Computed values

| Crystal | Case | Method | Remark | Result |
|---|---|---|---|---|
| bare Cu(100) surface | ordered monolayer of the phosphonic acid C12H24F3O3P (R-PO(OH)2 → RPO3H* + ½ H2, R = 12,12,12-trifluorododecyl) | optB88-vdW on rev-vdW-DF2 geometries | this kind of calculation missed its lab check | grafting density σ with minimum energy per molecule (σ = 3.16, 3.94 or 4.51) 4.51 molecules/nm² |
| bare ZrN(100) | ordered monolayer of the carboxylic acid C7H6O2 (R-COOH → RCOO* + ½ H2, R = phenyl) | rev-vdW-DF2 | this kind of calculation missed its lab check | grafting density σ with minimum energy per molecule (σ = 3.18, 3.82 or 4.77) 4.77 molecules/nm² |
| bare (100) surface of MgO | ordered monolayer of the carboxylic acid C7H6O2 (R-COOH → RCOO* + H*, R = phenyl, H* on a surface anion) | r²SCAN+rVV10 on rev-vdW-DF2 geometries | this kind of calculation missed its lab check | grafting density σ with minimum energy per molecule (σ = 3.25, 3.79 or 4.55) 3.79 molecules/nm² |
| bare β-Ga2O3(010) | ordered monolayer of the thiol C6H6S (R-SH → RS* + H*, R = phenyl, H* on a surface anion) | optB88-vdW on rev-vdW-DF2 geometries | this kind of calculation missed its lab check | grafting density σ with minimum energy per molecule (σ = 1.46, 2.91 or 4.37) 1.46 molecules/nm² |